Simulation summary

Task: estimate the r2SCAN meta-GGA result for interstitial fluorine in amorphous indium gallium zinc oxide (In:Ga:Zn = 3:1:1) (site-averaged value) (remark: a learned potential made the glass; not checked against measurements; a lower hop is often missed; one hop doesn't show how mobile it is).
Answer: lowest single-hop barrier (charge -1, F moves to another place) 0.87 eV

Task: estimate the DD-PBE0 result for amorphous Ga-Zn-O (Ga:Zn = 5:1) containing one interstitial O2 molecule (mean over sites beside voids) (remark: a learned potential made the glass; not checked against measurements; it may sooner change its charge at most sites; a lower hop is often missed; one hop doesn't show how mobile it is).
Answer: lowest single-hop barrier (charge 0, O2 moves to another place) 1.89 eV

Task: estimate the HSE06 (relaxed in HSE06) result for interstitial fluorine in amorphous indium gallium zinc oxide (In:Ga:Zn = 2:3:1) (site-averaged value) (remark: a learned potential made the glass; not checked against measurements; a lower hop is often missed; one hop doesn't show how mobile it is).
Answer: lowest single-hop barrier (charge -1, F moves to another place) 1.09 eV

Q: What does HSE06 (relaxed in HSE06) give for oxygen vacancy in amorphous mixed In–W oxide, metal ratio In:W = 5:1 (site-averaged value) (remark: a learned potential made the glass; not checked against measurements)?
A: The lowest single-hop barrier (charge +2, the vacancy moves) is 0.63 eV.

Q: What does HSE06 hybrid DFT give for interstitial oxygen in amorphous indium gallium zinc oxide (In:Ga:Zn = 10:1:1) (site-averaged value) (remark: a learned potential made the glass; not checked against measurements; it may sooner change its charge at most sites; a lower hop is often missed)?
A: The lowest single-hop barrier (charge -2, the spare oxide ion moves on) is 0.92 eV and the lowest single-hop barrier (charge 0, the O-O bond passes to another pair of O) is 1.47 eV.

Q: What does HSE06 hybrid DFT give for interstitial O in amorphous In-Zn oxide (In:Zn = 1:2) (mean over 3 sites with 1 In + 3 Zn around the defect's anion) (remark: a learned potential made the glass; not checked against measurements; it may sooner change its charge at some sites; a lower hop is often missed)?
A: The lowest single-hop barrier (charge -2, the spare oxide ion moves on) is 0.97 eV.

Q: What does HSE06 hybrid DFT give for interstitial chlorine in amorphous indium gallium zinc oxide (In:Ga:Zn = 4:1:1) (site-averaged value) (remark: a learned potential made the glass; not checked against measurements; a lower hop is often missed; one hop doesn't show how mobile it is)?
A: The lowest single-hop barrier (charge -1, Cl moves to another place) is 1.64 eV.

Q: What does HISS give for oxygen vacancy in amorphous mixed In–Sn oxide, metal ratio In:Sn = 1:1 (site-averaged value) (remark: a learned potential made the glass; not checked against measurements)?
A: The lowest single-hop barrier (charge +2, the vacancy moves) is 0.74 eV.

Task: estimate the HSE06 hybrid DFT result for F_O in amorphous In-Ga-Zn-O (In:Ga:Zn = 4:2:3) (site-averaged value) (remark: a learned potential made the glass; not checked against measurements; a lower hop is often missed; one hop doesn't show how mobile it is).
Answer: lowest single-hop barrier (charge +1, F moves to another place) 1.66 eV

Task: estimate the HSE06 hybrid DFT result for Cl at an interstitial site in amorphous In-Zn oxide (In:Zn = 2:1 at. ratio) (site-averaged value) (remark: a learned potential made the glass; not checked against measurements; a lower hop is often missed; one hop doesn't show how mobile it is).
Answer: lowest single-hop barrier (charge -1, Cl moves to another place) 1.38 eV

Q: What does r2SCAN meta-GGA give for interstitial F in amorphous InGaZnO4 (cooled at 270 K/ps) (mean over sites) (remark: a learned potential made the glass; not checked against measurements; a lower hop is often missed; one hop doesn't show how mobile it is)?
A: The lowest single-hop barrier (charge -1, F moves to another place) is 0.95 eV.

Q: What does DD-PBE0 give for Cl_O in amorphous In-Ga-Zn-O (In:Ga:Zn = 3:2:1) (site-averaged value) (remark: a learned potential made the glass; not checked against measurements; a lower hop is often missed; one hop doesn't show how mobile it is; the sites that gave a value needn't be typical)?
A: The lowest single-hop barrier (charge +1, Cl moves to another place) is 1.81 eV.

Task: estimate the r2SCAN meta-GGA result for an O vacancy holding one H in amorphous In-Sn-Zn oxide (In:Sn:Zn = 1:1:1) (mean over sites) (remark: a learned potential made the glass; not checked against measurements; in r2SCAN it would probably ionise first at some sites).
Answer: lowest single-hop barrier (charge +1, from H on metal to a hydroxyl) 1.15 eV and lowest single-hop barrier (charge +1, H moves among the metals) 2.01 eV

Task: estimate the HISS result for interstitial oxygen in amorphous indium gallium zinc oxide (In:Ga:Zn = 1:4:1) (site-averaged value) (remark: a learned potential made the glass; not checked against measurements; it may sooner change its charge at some sites; a lower hop is often missed).
Answer: lowest single-hop barrier (charge -2, the spare oxide ion moves on) 0.99 eV

Task: estimate the HSE06 (relaxed in HSE06) result for interstitial oxygen in amorphous indium gallium zinc oxide (In:Ga:Zn = 2:1:3) (site-averaged value) (remark: a learned potential made the glass; not checked against measurements; it may sooner change its charge at most sites; a lower hop is often missed).
Answer: lowest single-hop barrier (charge 0, the O-O bond passes to another pair of O) 1.53 eV

Q: What does HSE06 (relaxed in HSE06) give for the O2 interstitial in amorphous Ga2O3 (mean over sites beside voids) (remark: a learned potential made the glass; not checked against measurements; only 4 of 8 sites gave a value; it may sooner change its charge at most sites; a lower hop is often missed; one hop doesn't show how mobile it is; the sites that gave a value needn't be typical)?
A: The lowest single-hop barrier (charge 0, O2 moves to another place) is 2.79 eV.

Q: What does HSE06 hybrid DFT give for an O vacancy occupied by two H in amorphous Ga-Zn oxide with Ga:Zn = 1:5 (site-averaged value) (remark: a learned potential made the glass; not checked against measurements)?
A: The lowest single-hop barrier (charge 0, H moves among the metals) is 0.79 eV, the lowest single-hop barrier (charge 0, from two H on metals to one H on metal and a hydroxyl) is 1.76 eV and the lowest single-hop barrier (charge 0, from two H on metals to H2) is 2.08 eV.

Task: estimate the HSE06 (relaxed in HSE06) result for O at an interstitial site in amorphous In-Zn oxide (In:Zn = 1:1 at. ratio) (site-averaged value) (remark: a learned potential made the glass; not checked against measurements; it may sooner change its charge at most sites; a lower hop is often missed).
Answer: lowest single-hop barrier (charge 0, the O-O bond passes to another pair of O) 1.54 eV

Task: estimate the DD-PBE0 result for one H atom captured in an O vacancy in a-InSnZnO_x (In:Sn:Zn = 4:1:1) (site-averaged value) (remark: a learned potential made the glass; not checked against measurements; in r2SCAN it would probably ionise first at some sites).
Answer: lowest single-hop barrier (charge +1, H moves among the metals) 1.49 eV and lowest single-hop barrier (charge +1, from H on metal to a hydroxyl) 0.97 eV